Computed values

TaHS$_2$ in P3m1, #156 by DFT-PBE => computed E$_{gap}$ 0.17 eV
Ra3NiO5 in I4/mcm by r2SCAN+U => total magnetic moment per atom 0.44 Bohr magnetons per atom
MgCr$_3$HfN$_5$ in P2$_1$/m, #11 by DFT-r2SCAN => formation energy per atom -1.17 eV atom⁻¹
TcCl$_3$ in R$\bar{3}$c, #167 by DFT-r2SCAN => maximum magnetic moment on an individual atom 1.42 μB, net magnetization 0.00 T, magnitude of the spin polarisation P at the Fermi energy 0.0 %, magnetic energy difference ΔE = E$_{other}$ − E$_{FM}$ (lowest-energy other order) -39 meV per magnetic atom
CsCuS$_2$ in Cmcm, #63, spin-unpolarized by DFT-r2SCAN => formation energy per atom -0.71 eV atom⁻¹
SrGaSiH in P63mc by DFT-r2SCAN => total magnetic moment per atom 0.00 Bohr magnetons per atom
Ba$_5$Co$_2$O$_{10}$ in I422, #97 by r2SCAN+U => theoretical density 5.03 g cm⁻³, energy relative to the most stable decomposition products 174 meV/atom, total DOS at the Fermi energy 0.54 per eV per atom
Al$_3$CrO$_6$ in C2/m, #12 by r2SCAN+U => formation energy per atom -3.02 eV atom⁻¹